Computed values

compound, space group, system, theory, remark, substitution energy [eV]
CoAg4Al3, Pmm2, "Pd substituting for Co, 1 in 4", DFT-PBEsol, -, -1.26
monoclinic Ge4 S1 Se3, "Pm, No. 6", "Cl_S (site 1 of 2), 1 in 4", r2SCAN+rVV10, -, 0.55
monoclinic Cd4 Mg4 Se5 Te3, "Pm, No. 6", "Na_Mg (site 2 of 4), 1 in 8", DFT (r2SCAN), -, 1.63
Ga5AlSb6, Pmm2, "Sn substituting for Ga (site 2 of 3), 1 in 10", rVV10, doubtful: it includes the strain energy of another functional's geometry, 0.51
mitrofanovite Pt3Te4, R-3m, "B substituting for Te (site 2 of 2), 1 in 16", DFT-PBEsol, -, 2.01
S2 Sn1, -, "Sb_S in a sheet, 1 in 24", SevenNet-0 (machine-learned potential), -, 0.99
Fe6CoPt, Pmmm, "Ni substituting for Co, 1 in 4", MACE-MPA-0 (machine-learned potential), -, 0.16
Sc2VRh5B2, P4/mbm, "Mo substituting for V, 1 in 4", DFT-PBEsol, -, 1.20
HfPt2Ni, P4/mmm, "Ta substituting for Hf, 1 in 8", DFT-PBEsol, -, 1.85
orthorhombic S1 Sc4 Se3, "Cmmm, No. 65", "P_Se (site 2 of 2), 1 in 12", DFT (r2SCAN), -, -0.26
rhombohedral Au1 Co1 Sn6, "R-3, No. 148", "Ag_Au, 1 in 4", DFT-PBEsol, -, 0.55
monoclinic C3 Sn2 Zr5, "C2/m, No. 12", "S_C (site 2 of 2), 1 in 9", BEEF-vdW, doubtful: it includes the strain energy of another functional's geometry, -0.27
ZrTiCSe, P63mc, "B substituting for C, 1 in 8", r2SCAN+SOC, -, 0.64
rhombohedral C5 Hf1 Nb3 W1, "R3m, No. 160", "Ti_W, 1 in 4", OFR2, doubtful: it includes the strain energy of another functional's geometry, -2.93
orthorhombic Au3 Cu1, "Pmmn, No. 59", "Ag_Au (site 2 of 2), 1 in 24", hybrid DFT (HSE06), doubtful: it includes the strain energy of another functional's geometry, 0.01
CsCl-type RhAl, -, "Pt_Rh, 1 in 16", DFT-PBEsol, -, 0.46
tetragonal Hf1 Pt1 Sr1, "P4/nmm, No. 129", "Zr_Hf, 1 in 8", PET-OMat-S (machine-learned potential), -, 0.07
Cu3Au-type NbIr3, -, "Zn_Ir, 1 in 24", MACE-MPA-0 (machine-learned potential), -, 1.11
triclinic As2 Ga7 N2 P3, "P1, No. 1", "S_N (site 2 of 2), 1 in 4", DFT-PBEsol, doubtful, -0.64
orthorhombic Ge1 In2 Pd5, "Pbam, No. 55", "Zn_In, 1 in 8", DFT (r2SCAN), -, 0.12
orthorhombic Ca1 Cs1 I3, "Cmcm, No. 63", "Se_I (5-fold site), 1 in 18", r2SCAN+D3(BJ), doubtful: it includes the strain energy of another functional's geometry, 2.20
tetragonal Si2 Ta2 Zr1, "P4/mbm, No. 127", "Hf_Zr, 1 in 6", r2SCAN+SOC, -, -0.09
Cr2Ta2C3, P-1, "W substituting for Ta, 1 in 10", DFT-PBEsol, -, 1.45
tetragonal Cs1 F8 Re1, "P4/nmm, No. 129", "Rb_Cs, 1 in 4", hybrid DFT (HSE06), -, 0.18
orthorhombic Cu2 Ge1 S2 Te1, "Imm2, No. 44", "N_S, 1 in 10", hybrid DFT (HSE06), doubtful: it includes the strain energy of another functional's geometry, 2.88
Zn3Ta2O8, C2/c, "Au substituting for Zn (site 2 of 2), 1 in 6", r2SCAN+D3(BJ)-ATM, doubtful: it includes the strain energy of another functional's geometry, 5.08
Pd2InO4, C2/c, "Zn substituting for In, 1 in 4", r2SCAN+rVV10, doubtful: it includes the strain energy of another functional's geometry, 2.36
W3MoS2Se6, Cm, "Nb substituting for W (next to 6 Se), 1 in 6", optB88-vdW, doubtful: it includes the strain energy of another functional's geometry, -0.82
Bi2O2Te, I4/mmm, "Cl substituting for Te, 1 in 5", DFT (r2SCAN), doubtful: it includes the strain energy of another functional's geometry, -1.05
A-type Y2O3, -, "Gd_Y, 1 in 18", MACE-MPA-0 (machine-learned potential), -, 0.14
In5AlAs4Sb2, P1, "Sn substituting for Sb (next to 1 Al and 3 In), 1 in 4", hybrid DFT (HSE06), doubtful: it includes the strain energy of another functional's geometry, 1.14
tetragonal Bi1 Hf2 Sb1 Ti2, "I4mm, No. 107", "Cd_Sb, 1 in 5", PET-OMat-S (machine-learned potential), -, 1.70